interstitial hydrogen at the coincidence interface of Al₃Sc(111) and wurtzite AlN(0001̄) with N termination, interfacial solute density of one atom per 1.16 nm², 4:13 surface cells in coincidence at 13.9°, AlN side strained by 3.2% and 3.2% / r2SCAN meta-GGA (remark: not checked against measurements; an idealized interface, with no sites tried inside the AlN) / ΔE_seg for the preferred segregation site, vs an interstitial site in bulk Al₃Sc (<0 = bound): -1.03 eV
S at the asymmetric 35.4° grain boundary (1 -4 1)/(-11 -4 5) (Σ27) in L12 Al3Sc, lowest-energy structure located, 1.88 solutes per nm² / DFT (PBEsol) (remark: not checked against measurements; the solute changed the boundary's structure; counted from an added atom in the bulk, though it's lower there on a host's site; a lower structure may exist) / segregation energy from an interstitial site in bulk Al3Sc (negative if bound) (mean per solute atom): -3.60 eV
C in an interstitial site at the commensurate Al₃Sc(111)/TaN(0001) interface, TaN in the WC-type structure with N termination, interfacial solute density of one atom per 0.87 nm², 1:4 surface cells in coincidence at 0°, TaN side strained by -1.6% and -1.6% / r2SCAN meta-GGA (remark: not checked against measurements; an idealized interface, with no sites tried inside the TaN) / ΔE_seg for the preferred segregation site, vs an interstitial site in bulk Al₃Sc (<0 = bound): -0.09 eV